DFT results

Crystal & Symmetry & Case & observed & Method & Result \\
\hline
KLaHf2O6 & Amm2 & - & - & PBEsol & density ρ 7.686 g cm⁻³; mean nearest-neighbour (NN) spacing 2.177 Å; lattice constant a 8.221 Å; lattice parameter b 5.746 Å; cell length c 5.771 Å; avg. NN distance at the Hf site (6 neighbors) 2.056 Å \\
ZnAl2O4 spinel & Fd-3m, No. 227 & under biaxial strain of +1.5% in the (001) plane & unstrained ZnAl2O4 (spinel, Fd-3m): density = 4.615 g/cm³ (X-ray density) & PBE & density ρ 4.393 g cm⁻³; mean nearest-neighbour (NN) spacing 1.931 Å; shortest O–neighbor distance in the first coordination shell 1.922 Å; longest O–X distance (X = first-shell neighbor) 1.987 Å; strain along the (001) plane normal -1.585 % \\
BiSbSe3 & Immm, No. 71 & - & - & r2SCAN & density ρ 6.827 g cm⁻³; mean nearest-neighbour (NN) spacing 2.864 Å; lattice constant a 4.114 Å; lattice parameter b 6.033 Å; cell length c 22.25 Å; avg. NN distance at the Se site (6 neighbors) 3.044 Å \\
AuCd3 & Pm-3m, No. 221 & - & AuCd3 (Cu3P type, P63cm): density = 10.88 g/cm³ (X-ray density, X-ray diffraction) & PBEsol & density ρ 11.57 g cm⁻³; mean nearest-neighbour (NN) spacing 3.004 Å; lattice constant a 4.248 Å; avg. NN distance at the Cd site (12 neighbors) 3.004 Å \\
MoW3 & Fm-3m, No. 225 & - & - & PBEsol & density ρ 17.26 g cm⁻³; mean nearest-neighbour (NN) spacing 2.725 Å; lattice constant a 6.292 Å; avg. NN distance at the Mo site (8 neighbors) 2.725 Å \\
KF & Fm-3m & +2.4% biaxial strain in the (001) plane & unstrained KF (NaCl type, Fm-3m): density = 2.48 g/cm³ (293 K) & r2SCAN & density ρ 2.470 g cm⁻³; mean nearest-neighbour (NN) spacing 2.636 Å; shortest F–neighbor distance in the first coordination shell 2.636 Å; longest F–X distance (X = first-shell neighbor) 2.722 Å; strain along the (001) plane normal -0.825 % \\
La2RuAlO6 & P4/mmm, No. 123 & - & - & PBE & density ρ 7.068 g cm⁻³; mean nearest-neighbour (NN) spacing 2.066 Å; lattice constant a 5.542 Å; cell length c 3.839 Å; avg. NN distance at the Ru site (6 neighbors) 1.997 Å \\
LiAg2Cl6 & P321 & - & - & PBEsol & density ρ 3.779 g cm⁻³; mean nearest-neighbour (NN) spacing 2.418 Å; lattice constant a 6.256 Å; cell length c 5.644 Å; average distance from the Cl site to its first coordination shell 2.435 Å \\
Ni3Sn2Sb2 & C2/m, No. 12 & - & - & r2SCAN & density ρ 8.605 g cm⁻³; mean nearest-neighbour (NN) spacing 2.567 Å; lattice constant a 12.21 Å; lattice parameter b 4.056 Å; cell length c 5.236 Å; lattice parameter β (conventional cell) 102.1 degrees \\
TaMoO4 & P-6m2 & - & - & rev-vdW-DF2 & density ρ 7.897 g cm⁻³; mean nearest-neighbour (NN) spacing 2.060 Å; lattice constant a 2.896 Å; cell length c 9.867 Å; avg. NN distance at the O site (3 neighbors) 2.060 Å \\
TaNbP2 & Imm2, No. 44 & - & - & PBE & density ρ 8.730 g cm⁻³; mean nearest-neighbour (NN) spacing 2.543 Å; lattice constant a 3.323 Å; lattice parameter b 6.678 Å; cell length c 5.757 Å; avg. NN distance at the P site (6 neighbors) 2.543 Å \\
SnGeC12 & R3m, No. 160 & - & - & PBEsol & density ρ 5.166 g cm⁻³; mean nearest-neighbour (NN) spacing 1.613 Å; lattice constant a 2.674 Å; cell length c 52.23 Å; avg. NN distance at the C site (4 neighbors) 1.693 Å \\
Pb3MgSnS5 & I4mm, No. 107 & - & - & PBEsol & density ρ 6.380 g cm⁻³; mean nearest-neighbour (NN) spacing 2.697 Å; lattice constant a 4.095 Å; cell length c 28.71 Å; avg. NN distance at the Mg site (6 neighbors) 2.769 Å \\
RhCo3 & P-6m2 & - & - & PBE & density ρ 9.747 g cm⁻³; mean nearest-neighbour (NN) spacing 2.499 Å; lattice constant a 2.592 Å; cell length c 8.187 Å; avg. NN distance at the Rh site (12 neighbors) 2.599 Å \\
TiNbVSi6 & P2, No. 3 & - & - & PBE & density ρ 4.776 g cm⁻³; mean nearest-neighbour (NN) spacing 2.531 Å; lattice constant a 4.692 Å; lattice parameter b 6.517 Å; cell length c 4.714 Å; lattice parameter β (conventional cell) 119.7 degrees \\
ScAlO3 & I4/mcm, No. 140 & - & ScAlO3 (perovskite, Pnma): density = 4.28 g/cm³ & r2SCAN & density ρ 4.267 g cm⁻³; mean nearest-neighbour (NN) spacing 1.907 Å; lattice constant a 5.110 Å; cell length c 7.150 Å; avg. NN distance at the Sc site (4 neighbors) 2.184 Å \\